DFT results

* Ge3C (space group P3m1, #156): PET-OMAD-S (machine-learned potential) G_Hill 26.71 GPa, Young's modulus (Voigt–Reuss–Hill average) 73.31 GPa, elastic modulus C11 144.5 GPa, elastic modulus C12 49.75 GPa, elastic modulus C13 74.10 GPa, elastic modulus C33 194.1 GPa